Simulation summary

| Compound | System | Theory | Remark | Activation energy (Ea) relative to the adsorbed reactant state [eV] |
|---|---|---|---|---|
| reaction tmm* → CH2C(CH)CH2* + H* on Ru(0001) | tmm: trimethylenemethane | optB88-vdW//rev-vdW-DF2 | the same calculation in rev-vdW-DF2 missed its lab check | 0.91 |